{"compound": "perovskite CaTiO3 with 1 Ti vacancy and 2 O vacancies in 8 formula units", "system": "lowest arrangement found, stress-free", "method": "DFT-PBEsol", "remark": "not checked against measurements", "energy relative to 0.875 perovskite CaTiO3 + 0.125 rock-salt CaO [meV per formula unit]": 388.1}